Computed values

compound & symmetry & system & functional & calculated band gap E$_{g}$ [eV] \\
\hline
CdIn$_{2}$GeAs$_{4}$ & #121 & (1 0 0) face, film 9.0 angstroms in thickness & DFT-HSE06 & 0.9 \\
NaIrS$_{2}$ & #164 & (10$\bar{1}$0) face, film 12.6 angstroms in thickness & DFT-HSE06 & 1.3 \\
Co$_{4}$Pt & #87 & (1 1 0) face, film 8.0 angstroms in thickness & DFT-r2SCAN & 0.0 \\
MgNbPt2 & P4/mmm & (110) surface, 6.1 Å film & DFT-HSE06 & 0.0 \\